Computed values

formula  system  functional  shortest P–H bond [Å]  largest bonded P–H distance [Å]  P(adsorbate)-Hf(surface) bond distance [Å]  z coordinate relative to the highest non-hydrogen atom of the slab without adsorbate [Å]
hydroxylated monoclinic HfO2(001), with 7.6 bridging OH per nm²  P atom (bonded to 3 H, and to Hf of the surface) of intact adsorbed PH3, coverage 0.95 per nm²  r2SCAN+rVV10  1.41  1.42  2.96  1.6